When a struck Al lattice atom in Al<sub>2</sub>O<sub>3</sub> (corundum structure, bonded to 6 O, 190-atom cell at 0 K, kicked about 3° off [0001], 46° from pointing at a bonded neighbour, on a line that passes 0.1 Å from the Al atom 2.6 Å ahead) is calculated with r2SCAN molecular dynamics, the max. PKA displacement (E<sub>PKA</sub> = 39.1 eV) is 1.59 Å.
When a struck O lattice atom in HfO<sub>2</sub> (monoclinic baddeleyite structure, axes a < b < c, β = 99°, bonded to 3 Hf, 192-atom cell at 0 K, kicked about 3° off [010], 40° from pointing at a bonded neighbour, on a line that passes 1.2 Å from the O atom 2.5 Å ahead) is calculated with r2SCAN molecular dynamics, the max. PKA displacement (E<sub>PKA</sub> = 11.9 eV) is 2.13 Å, the max. PKA displacement (E<sub>PKA</sub> = 14.3 eV) is 2.40 Å, the max. PKA displacement (E<sub>PKA</sub> = 17.2 eV) is 2.69 Å, the max. PKA displacement (E<sub>PKA</sub> = 20.6 eV) is 3.35 Å, the max. PKA displacement (E<sub>PKA</sub> = 22.6 eV) is 4.26 Å and the max. PKA displacement (E<sub>PKA</sub> = 24.8 eV) is 4.61 Å.
We ran r2SCAN molecular dynamics on a struck O lattice atom in InGaZnO<sub>4</sub> (layered, Ga/Zn-ordered structure, axes b < a < c, bonded to 2 Ga and 2 Zn, 182-atom cell at 0 K, kicked along [0.54 1 0.46], 52° from pointing at a bonded neighbour, on a line that passes 1.1 Å from the In atom 4.6 Å ahead) and found that its max. PKA displacement (E<sub>PKA</sub> = 11.9 eV) is 2.74 Å and its max. PKA displacement (E<sub>PKA</sub> = 13.1 eV) is 3.02 Å.
We ran r2SCAN molecular dynamics on a recoiling P atom in InP (F-43m) (bonded to 4 In, 144-atom cell at 0 K, kicked along [0.17 -1 0.01], 48° from pointing at a bonded neighbour, on a line that passes 1.7 Å from the In atom 4.6 Å ahead) and found that its max. PKA displacement (E<sub>PKA</sub> = 17.2 eV) is 8.33 Å.